DFT results

DFT (PBEsol) gives Ir2NiO6 [P4_2/mnm] a net moment of 0.15 μB per atom.

DFT (r2SCAN) predicts that Co4Fe2NiPd3 [P1] has a net moment of 1.49 μB per atom.

DFT (r2SCAN) predicts that the (100) surface of Ge3Ni2O8 [C2/m] (14.1 Å thick layer) has a net moment of 0.31 μB per atom.

DFT (LDA) predicts that the (11-20) surface of wurtzite manganese telluride (4.4 Å thick layer) (remark: not the ground state) has a net moment of 2.50 μB per atom.

DFT (r2SCAN) predicts that the (0001) surface of CrIr3 [P6_3/mmc] (6.4 Å thick layer) (remark: doubtful) has a net moment of 0.39 μB per atom.

PBEsol+SOC predicts that CoRh2Ru [P4/mmm] has a net moment of 0.47 μB per atom.

DFT (r2SCAN) gives Co5NbTi4 [P4/mmm] a net moment of 0.55 μB per atom.

hybrid DFT (HSE06) gives Fe5Ni2PdPt2 [P4/mmm] a net moment of 1.84 μB per atom.

hybrid DFT (HSE06) predicts that Ir4Ni4Pd [I4/mmm] has a net moment of 0.70 μB per atom.

hybrid DFT (HSE06) gives the (100) surface of F6MnNaRb2 [I4/mmm] (5.9 Å thick layer) a net moment of 0.40 μB per atom.

rVV10 predicts that Se4TeV [C2/m] has a net moment of 0.18 μB per atom.

DFT (r2SCAN) predicts that FeNi2Pt4 [Immm] has a net moment of 0.90 μB per atom.

DFT (LDA) predicts that a film, in (110) orientation, of CuK2O2 (about 11 Å thick, orientation given in the ordered crystal's axes, with nickel in place of the outermost copper) (remark: doubtful: the run may have ended in a false, metastable or unconverged electronic or spin state) has a net moment of 0.20 μB per atom.

HSEsol predicts that the (001) surface of Co8Ir [I4/mmm] (5.3 Å thick layer) (remark: doubtful: the cells may be in different spin or electronic states, so their differences needn't come from the stated change) has a net moment of 1.85 μB per atom.

DFT (r2SCAN) gives the (100) surface of BCrO4 [I-4] (4.6 Å thick layer) a net moment of 0.17 μB per atom.

DFT (r2SCAN) predicts that AgCeGe [P6_3mc] has a net moment of 0.34 μB per atom.

SCAN+rVV10 gives the (111) surface of L12-ordered CoPt3 (8.8 Å thick layer) a net moment of 0.77 μB per atom.

mBEEF gives O4TiV [P2_1/m] a net moment of 0.17 μB per atom.

HISS predicts that the (111) surface of L12 MnPd3 [Pm-3m] (6.7 Å film) has a net moment of 1.32 μB per atom.

r²SCAN+rVV10 predicts that the (100) surface of barium cobaltite (BaCoO3) [Cmcm] (11.4 Å thick layer) has a net moment of 0.59 μB per atom.

hybrid DFT (HSE06) predicts that the (110) surface of Heusler GdInPd2 (9.5 Å thick layer) has a net moment of 1.81 μB per atom.

DFT (r2SCAN) gives Co3O6Rb [C2/m] a net moment of 0.20 μB per atom.

hybrid DFT (HSE06) gives LiSe4TiV [Cm] a net moment of 0.29 μB per atom.

HSE12s predicts that the (001) surface of O8Ti3W [Immm] (10.0 Å thick layer) has a net moment of 0.11 μB per atom.

DFT (PBEsol) gives the (110) surface of Ba2NaO6Ru [Fm-3m] (8.7 Å thick layer) a net moment of 0.10 μB per atom.

DFT (PBEsol) gives Au3V [Pm-3m] a net moment of 0.85 μB per atom.

DFT (PBEsol) gives the (110) surface of FeZn [P4/mmm] (8.9 Å thick layer) a net moment of 1.12 μB per atom.

hybrid DFT (HSE06) gives the (010) surface of Fe2GaMn [Immm] (6.0 Å thick layer) a net moment of 2.35 μB per atom.

BEEF-vdW gives the (010) surface of CoNi2Ru3 [Cm] (7.8 Å thick layer) a net moment of 0.32 μB per atom.

DFT (r2SCAN) predicts that the (311) surface of Cu3Au-type Pt3V (5.8 Å thick layer) has a net moment of 0.41 μB per atom.

DFT (r2SCAN) gives the (11-20) surface of O6UV2 [P-31m] (9.9 Å thick layer) a net moment of 0.44 μB per atom.

DFT (PBEsol) predicts that the (10-10) surface of Co3Pt2Rh [P-3m1] (4.6 Å thick layer) has a net moment of 1.27 μB per atom.